First-principles data

Al2Y (space group P6/mmm, No. 191) was studied in DFT (r2SCAN), where its density equals 3.76 g/cm³, its cohesive energy equals 4.31 eV/atom and its states at Fermi level equals 0.397 per eV per atom. Experiment gives Al2Y (Fd-3m) a density of 3.933 g/cm³ (X-ray density).